| compound | space group | method | static k value |
|---|---|---|---|
| monoclinic KNaV2O6 (potassium sodium vanadium oxide) | #15 | DFT-r2SCAN | 6.7 |
| trigonal LiYMgSb2 (lithium yttrium magnesium antimonide) | #156 | DFT-r2SCAN | 19.7 |
| rhombohedral sodium yttrium chloride (Na3YCl6) | #148 | r2SCAN+rVV10 | 5.4 |
| tetragonal SrHfN2 (strontium hafnium nitride) | #129 | DFT-r2SCAN | 23.2 |
| trigonal strontium aluminosilicate (SrAl2Si2O8) | #147 | DFT-r2SCAN | 6.3 |
| tetragonal Cs2SrCl4 (cesium strontium chloride) | #139 | r2SCAN+rVV10 | 9.8 |
| monoclinic LiAl(CN2)2 | #12 | DFT-r2SCAN | 9.4 |
| K2NiF4-type Ba2ZrO4 | - | r2SCAN+rVV10 | 32.5 |